Simulation summary

With r2SCAN+rVV10, we obtain for cleavage on the (10-10) plane of zirconium disulfide (P-3m1, no. 164) (1T, interplanar spacing at the cut 1.06 Å, S outermost on both halves) a traction at a rigid opening displacement of 0.15 Å of 8.30 GPa, a traction at a rigid opening displacement of 0.3 Å of 12.7 GPa, a traction at a rigid opening displacement of 0.45 Å of 14.4 GPa, a traction at a rigid opening displacement of 0.53 Å of 14.6 GPa, a traction at a rigid opening displacement of 0.6 Å of 14.5 GPa and a traction at a rigid opening displacement of 0.8 Å of 13.1 GPa.
Calculations on an In atom (bonded to 6 O; 3.53 Å from the defect) at interstitial H (charge -1; as H on metal; nearest metals Ga at 1.7 Å, Ga at 1.9 Å, In at 3.3 Å, Ga at 3.4 Å and Ga at 3.4 Å) in indium gallium oxide (amorphous, 1 In per 2 Ga) with LAK on r2SCAN geometries (remark: such values missed their lab check, which had only other elements; a learned potential made the glass; usually not the lowest form at this charge) yield a ¹¹⁵In nuclear quadrupole coupling constant (C_Q) of 161 MHz.
Calculations on Zr(N(CH3)2)3 adsorbed on Al-terminated D023-ZrAl3(110) with optB88-vdW//rev-vdW-DF2 (remark: the same calculation in rev-vdW-DF2 missed its lab check) yield an E<sub>form</sub> using solid Zr and CH<sub>4</sub>, NH<sub>3</sub> and H<sub>2</sub> gases as references of 1.62 eV.
Calculations on the band of the rock of CH3 bonded to Si (mixed with the antisymmetric Si-C stretch of CH3 bonded to Si; motion of the slab's own bonds; the 3rd highest in wavenumber of 3 such; 2 modes per cell) at the reacting site after the step O-H* + SiMe3(NMe2) → O-SiMe3* + HNMe2 on α-quartz SiO<sub>2</sub>(10-10) with a vicinal silanol density of 7.6 nm⁻² (1.3 nm² per periodic cell) with PBEsol (remark: not checked against measurements; the product may have lower forms; less sure, as it couples to atoms that were held) yield an out-of-plane IR intensity per cell of 0.1 km/mol.
Calculations on the removal of one surface atom as GeO(g) on Ge(111), with one H on each top Ge atom, after adsorbing 7.2 O per nm² (1.25 nm² cell) with r2SCAN+rVV10 (remark: not checked against measurements; an upper bound) yield a ΔE<sub>removal</sub> at the most favorable site found, with any ligands drawn from the surface of 4.09 eV.
With r²SCAN, we obtain for interstitial hydrogen near the Si(001)/SiO<sub>2</sub> interface (model 2) (3.9 Å deep in the amorphous SiO<sub>2</sub> measured from interface #1, number of H bonds 1 for charge +1 e and 1 for charge -1 e) (remark: one site in one model; its rebonding leaves an atom further out short of a bond; the defect moves or rebonds away from this site; the same calculation in HSE06 missed its lab check) a spacing of the (q/q−1) and (q+1/q) charge transition levels, U_eff = ε(q/q−1) − ε(q+1/q), at q = 0 of 0.70 eV.
Calculations on Cl elimination from adsorbed SiHCl<sub>3</sub> to adsorbed SiHCl<sub>2</sub> on Si-terminated PtSi(011) (lattice axes b < a < c) carrying 5.1 F/nm² (slab cell with a surface area of 1.58 nm²) with harmonic transition-state theory on r2SCAN+rVV10//rev-vdW-DF2 (remark: the same calculation in rev-vdW-DF2 missed its lab check on clean surfaces' barriers; the surface itself rearranges; the layer rearranges into a higher form than its reference, and a lower one may exist) yield a 300 °C reverse rate constant per site at unit coverages, log10(k/s⁻¹) of -2.5.
Calculations on ruthenium solute at the Σ3[1-10](112) symmetrical tilt grain boundary in body-centered cubic tungsten (A = 0.74 nm² per solute) with RPBE (remark: only its sign in r2SCAN was checked against measurements) yield a Rice-Wang change in cleavage work per impurity atom (negative when embrittling), impurity at its minimum-energy site on either cleaved surface of -0.72 eV.
With r2SCAN+rVV10, we obtain for the reaction OH* + MeOH → OMe* + H2O (surface group's replacement) on hydroxylated bixbyite In2O3(111), with 3.4 bridging OH per nm² (1.78 nm² cell) an In-O bond length of the newly formed bond in the product of 2.27 Å.
Calculations on Sb at the Y position (Sb<sub>Y</sub>) in cubic yttrium oxide (Ia-3, no. 206) (charge +1, spin 1/2, on the Y site with 6 O at a mean 2.28 Å, about C3 symmetry, nucleus: Y with 6 O at 2.24 to 2.36 Å, 3.52 Å from the atom with the most spin, mean of 3 alike) with r2SCAN on HSE06 geometries (remark: this charge is never the stable one) yield a ∫(ρ↑ − ρ↓) dV over the atom's Voronoi cell of 0.006 electrons.
Calculations on the complex formed by W at the Hf position and Al at the Zr position (W<sub>Hf</sub>–Al<sub>Zr</sub>) in ordered Hf<sub>0.5</sub>Zr<sub>0.5</sub>O<sub>2</sub> (Pc, no. 7) (polar orthorhombic phase, Hf and Zr in alternate (001) planes, charge -2, spin 3/2, about C1 symmetry, nucleus: Zr with 7 O at 2.02 to 2.41 Å, 3.06 Å from the atom with the most spin) with PBEsol on HSE06 geometries (remark: hardly checked against measurements for such a metal; the isotropic part is numerically unsure by about 3 MHz; the isotropic part lacks core polarization) yield an isotropic component of the ⁹¹Zr hyperfine tensor of 5.44 MHz.
With r2SCAN ΔSCF on r2SCAN+rVV10 geometries, we obtain for an F atom (bonded to C; one of 6 alike) of intact adsorbed hexafluorobutadiene on Si<sub>0.5</sub>Ge<sub>0.5</sub>(100)-p(2×2) (clean, asymmetric-dimer model) (coverage = 0.82/nm2) (remark: not checked against measurements; one random arrangement of the alloy) a F 1s core-electron binding-energy shift relative to molecular C<sub>4</sub>F<sub>6</sub> in the gas phase, F bound to C, mean over 6 atoms of -3.14 eV, an initial-state term of the F 1s core-level binding-energy shift relative to F with an C neighbour in gaseous C<sub>4</sub>F<sub>6</sub>, averaged over 6 such atoms of -1.05 eV and a final-state effect on the F 1s BE shift, referenced to F bonded to C in the gas-phase C<sub>4</sub>F<sub>6</sub> molecule (average of 6 such atoms) of -2.09 eV.